Computed values

## Li5PtBi2 (P-4m2)
r²SCAN results
net magnetic moment μ: 0.0 Bohr magnetons per atom

## PtGeS (P2_1/m, No. 11)
r²SCAN results
cell volume per atom: 19 A^3/atom